Task: estimate the PBEsol ΔSCF on HSE06 geometries result for a Ga atom (bonded to 2 O at 1.85 to 1.88 Å and 2 As at 2.43 to 2.44 Å; 1.9 Å from the defect's centre; 1.0 Å into the In0.5Ga0.5As from the interface) at an O vacancy (charge 0; at the interface) in a stack of Al2O3/In0.5Ga0.5As(001) with the substrate ending in a cation plane (remark: atoms' shifts narrowly missed their lab check; one small model of the interface; the alloy is an ordered stand-in; includes a wider rearrangement of the stack; its carriers may lie in a trap of the stack's own; atoms move off their sites).
Answer: Ga 2p BE shift vs. the same atom without the defect -0.14 eV, Ga 2p binding-energy shift excluding final-state screening, vs. the same atom with no defect -0.11 eV and final-state component of the Ga 2p CLS vs. the same atom in the defect-free cell -0.03 eV

Q: What does r2SCAN meta-GGA give for interstitial F at the RuAl(110)/Ti(0001) coincidence interface (1 solute per 1.26 nm², 10:18 surface unit cell match, twist angle 5.3°, Ti strain -2.2% and -4.2%) (remark: not checked against measurements; an idealized interface, with no sites tried inside the Ti; a lower, rearranged form isn't counted; the conductor would break within itself first)?
A: The bulk-to-free-surface segregation energy of an interstitial solute, bulk RuAl to RuAl fracture surface (negative ⇒ segregation favoured) is -4.50 eV.

Q: What does transition-state theory on RPBE//r2SCAN+rVV10 give for the reaction N-H* + Si2Cl6 → N-Si(SiCl3)Cl2* + HCl (first ligand exchange; SiCl3 = trichlorosilyl) on Si(100)-(2×1), with one NH2 and one H on each dimer, and every NH2 on the same side of the row (1.18 nm² cell) (remark: r2SCAN+rVV10 missed its lab check on barriers; this method's largest rise lies between other states)?
A: The log10 reaction rate (s⁻¹ per free site, from the gas, 1 Torr, 100 °C) is -15.4, the log10 reaction rate (s⁻¹ per free site, from the gas, 1 Torr, 200 °C) is -12.4, the log10 reaction rate (s⁻¹ per free site, from the gas, 1 Torr, 300 °C) is -10.4 and the log10 reaction rate (s⁻¹ per free site, from the gas, 1 Torr, 400 °C) is -9.0.

Q: What does LAK on r2SCAN geometries give for a Zn atom (with a share of the trapped electrons; neighbours O at 1.91, 1.99 and 1.99 Å; nearest metal In at 2.62 Å; 4.74 Å from the defect) at interstitial H (charge -1; as a hydroxyl; nearest metals Zn at 2.3 Å, Zn at 2.5 Å, Zn at 2.7 Å, In at 2.7 Å and In at 2.7 Å) in In-Zn-O in the amorphous phase (In:Zn at. ratio 1:3) (remark: such values missed their lab check; a learned potential made the glass; it may ionize in a larger cell; metals trap two of the electrons, and in HSE06 such forms are almost never as stable as charge +1; the sign means little, as η is near 1)?
A: The ⁶⁷Zn C_Q is 20.5 MHz and the quadrupole asymmetry parameter η is 0.89.

Task: estimate the PBEsol ΔSCF on r2SCAN+rVV10 geometries result for a C atom (bonded to H, 2 C and Hf; one of 5 alike) of intact adsorbed HfCp(NMe2)3 on clean (110)-oriented InP surface (surface concentration Γ = 0.68 nm⁻²) (remark: its lab check passed, but had no case like this).
Answer: C 1s core-level binding energy (CLBE, from the surface's pre-adsorption vacuum level, aligned to one measured peak) 290.15 eV

Q: What does transition-state theory on r2SCAN+rVV10 with PBEsol's prefactor give for a lone Pb ad-atom on Pd(111) (remark: this method missed its lab check on barriers; the slab's magnetism may be an artefact; only a scale, as the barrier is under 3 kT)?
A: The k_hop per path along the easiest direction (T = 250 °C) is 9.8e+10 s⁻¹ and the k_hop per path along the easiest direction (T = 400 °C) is 1.7e+11 s⁻¹.

Task: estimate the ωB97M-V/SMD//B3LYP-D4 result for the aqueous cleavage of the In-P bond of In(OH)2(H2O)-PH2 (a cluster model of InP) by HBr (3 further explicit waters, etchant at 1 mol/L, its parts already together, a path on which the metal first binds the new group) (remark: this method missed its lab check; includes the metal's uptake of water; the metal may hold too few waters).
Answer: ΔE_el(INT1, bond intact, new non-aqua ligand on the metal) vs. separated reactants -137.1 kJ mol⁻¹, E_el(TS2, 3 H transfers) − E_el(separated reactants) -37.1 kJ mol⁻¹, electronic energy of the second reaction intermediate referenced to the free reactants (before bond cleavage, metal bearing a new non-water ligand) -93.3 kJ mol⁻¹ and electronic energy of TS3 (In-P bond cleavage) relative to the separated reactants -94.5 kJ mol⁻¹

Q: What does PBEsol on r2SCAN geometries give for an extra Co atom in amorphous Si4O5N2 (mean over cells' lowest sites) (remark: not checked against measurements; a learned potential made the glass; charge or spin leaves the guest in some cells)?
A: The charge-state transition level (+1/0) referenced to the VBM is 1.92 eV and the charge-state transition level (0/-1) referenced to the VBM is 3.07 eV.